1. chalcopyrite CuBS2: PET-OMat-S+D3(BJ) (machine-learned potential) volume per atom 13.7 Å3/atom